compound, space group, case, functional, volume [Å³/atom]
tetragonal RuSiO6, "P-42_1m, No. 113", -, r2SCAN+rVV10, 12.5
orthorhombic CaMo3N5, "Pma2, No. 28", non-spin-polarized, DFT (r2SCAN), 11.9
orthorhombic MnCoP2, "Pmc2_1, No. 26", -, DFT (r2SCAN), 11.7
orthorhombic Ba2Ag4O3, "Cmmm, No. 65", -, DFT (r2SCAN), 19.9